Simulation summary

organosilica glass (SiCOH) with Si:CH3 = 3:2 (model composition Si27C18O45H54), reaction Si-CH3 + HF → Si-F + CH4 of one molecule with one Si-CH3 bond, at one 1.83 Å bond picked for a low transition state, with the attacked Si bonded to 3 O and 1 C, and the leaving C to 3 H and 1 Si at angles of 110°, 111° and 113° to the bond, before the molecule comes / r²SCAN+rVV10 (remark: the glass is a bond-switching model) / Bader charge on the attacked Si atom 3.15 e / Bader charge q(C) of the leaving atom -0.80 e